Simulation summary

BiBa (#187) / DFT-r2SCAN / density: 6.243 g cm⁻³ / mean distance to the closest neighbouring atom: 3.400 angstrom / cell length a: 5.530 angstrom / unit cell dimension c: 6.955 angstrom / average Bi-site bond length (first coordination sphere): 3.162 angstrom
Pt$_{2}$V$_{2}$Se$_{5}$Te$_{3}$ (#156), no spin / mBEEF / calculated E$_{g}$: 0.00 eV
Sc$_{2}$Sr$_{2}$O$_{5}$ (#123), on the lattice of Sr2Lu2O5 / DFT-HSE06 / calculated lowest direct bandgap: 3.391 eV
N (#71), at 3 GPa / LAK / electron effective mass: 1.51 mₑ
MnLaOTe$_{2}$ (#12) / PET-OMat-S (machine-learned potential) / softest optical mode frequency at q = 0 (negative if unstable): 48.38 cm-1
Cu2PtPdO4 (P2/m) / MACE-MPA-0 (machine-learned potential) / volume per atom: 11.5 Å³/atom
TaMoTiC$_{3}$ (#156) / rSCAN / density of states within about 0.2 eV of the Fermi energy: 0.390 states/eV per atom
RhBaO$_{6}$Br (#149) / DFT-PBEsol / softest optical mode frequency at q = 0 (negative if unstable): 93.56 cm-1
Ge$_{4}$SSe$_{3}$ (#6) / mBJ / directional harmonic mean hole mass ⟨1/m$_{h}$*⟩⁻¹: 1.159 mₑ
Y2Au2In (P4/mbm) / DFT-PBEsol / density of states within about 0.2 eV of the Fermi energy: 0.665 states/eV per atom
NiPd$_{2}$ (#139), spins ferromagnetic / WC (remark: doubtful: it includes the strain energy of another functional's geometry) / heat of formation: 0.02 eV per atom
AlGaCo$_{2}$Ir$_{2}$Hf$_{2}$ (#115) / PBEsol+DMFT / largest long-lived d-shell local moment in the paramagnetic state: 0.690 Bohr magnetons / largest instantaneous d-electron local moment: 1.509 Bohr magnetons / QP mass enhancement: 2.208
InFeMnV (#216) / DFT-PBEsol (remark: doubtful) / net spin moment: 0.24 μB/atom
TlCuS$_{2}$ (#115) / DFT-r2SCAN / bulk modulus: 64 GPa
C$_{6}$H$_{4}$S$_{4}$ (#14), at 1.5 GPa / rVV10 (remark: without LO-TO splitting) / highest-frequency Γ mode without LO–TO splitting: 3151 cm-1
Ca$_{2}$Cs$_{2}$AsSb (#99) / DFT-r2SCAN / VRH shear modulus G: 10.22 GPa / E$_{VRH}$: 26.12 GPa / stiffness matrix element C11: 42.04 GPa / stiffness matrix element C12: 6.24 GPa / stiffness matrix element C13: 12.67 GPa